{"formula": "hexagonal La3Pt2In3", "sg": "P-62m", "case": "Pt_La (q = 0), 24-atom cell", "xc": "DFT (PBEsol)", "density of states within about 0.4 eV of the Fermi energy [states/eV per atom]": 0.682}
{"formula": "rhombohedral La8Ir3Te4Se", "sg": "R-3m", "case": "Se_Ir (q = 0), 32-atom cell", "xc": "DFT (PBEsol)", "density of states within about 0.4 eV of the Fermi energy [states/eV per atom]": 0.708}
{"formula": "ScRuFe2C", "sg": "P4/mmm", "case": "neutral Ru-on-Fe antisite, 30-atom cell", "xc": "DFT (PBEsol)", "remark": "doubtful", "density of states within about 0.4 eV of the Fermi energy [states/eV per atom]": 0.938, "spin polarization around the Fermi energy [%]": -23.03, "total magnetic moment per cell [Bohr magnetons]": 4.28, "maximum local spin moment [Bohr magnetons]": 1.135}
{"formula": "trigonal Mg3PdGa2Al3", "sg": "P31m", "case": "V_Ga (q = 0), 27-atom cell", "xc": "rMS-RPBEl", "density of states within about 0.4 eV of the Fermi energy [states/eV per atom]": 0.361}
{"formula": "cubic MgFe2", "sg": "Fd-3m", "xc": "r2SCAN meta-GGA", "density of states within about 0.4 eV of the Fermi energy [states/eV per atom]": 0.769, "spin polarization around the Fermi energy [%]": -53.82, "maximum local spin moment [Bohr magnetons]": 2.746}
{"formula": "tetragonal Fe2CoPt3", "sg": "P4/mmm", "case": "Ni_Fe (site 2 of 2), 25% Ni", "xc": "WC", "density of states within about 0.4 eV of the Fermi energy [states/eV per atom]": 1.101, "spin polarization around the Fermi energy [%]": -40.00, "total magnetic moment per cell [Bohr magnetons]": 14.94, "maximum local spin moment [Bohr magnetons]": 2.937}
{"formula": "tetragonal Ta4AlSi", "sg": "P4/mcc", "xc": "MGGAC", "density of states within about 0.4 eV of the Fermi energy [states/eV per atom]": 0.526}
{"formula": "orthorhombic BaZn5", "sg": "Cmcm", "case": "Ga_Zn (site 2 of 3), 1 in 20", "xc": "DFT (PBEsol)", "density of states within about 0.4 eV of the Fermi energy [states/eV per atom]": 0.355}
{"formula": "tetragonal PtGaSi", "sg": "P4/nmm", "case": "Pt_Si (q = 0), 24-atom cell", "xc": "MS-B86bl", "density of states within about 0.4 eV of the Fermi energy [states/eV per atom]": 0.365}
{"formula": "rhombohedral CuSn2SeS3", "sg": "R-3m", "case": "Sn_S (q = 0), 28-atom cell", "xc": "HSE06 hybrid DFT", "density of states within about 0.4 eV of the Fermi energy [states/eV per atom]": 0.203}
{"formula": "tetragonal RuIrCu2Al8", "sg": "P422", "case": "Ag_Cu (next to 8 Al and 2 Ru), 1 in 8", "xc": "rev-vdW-DF2", "density of states within about 0.4 eV of the Fermi energy [states/eV per atom]": 0.447}
{"formula": "monoclinic Y6Ge2BiTe3", "sg": "C2/m", "case": "Bi_Ge (q = 0), 36-atom cell", "xc": "r2SCAN meta-GGA", "density of states within about 0.4 eV of the Fermi energy [states/eV per atom]": 0.263}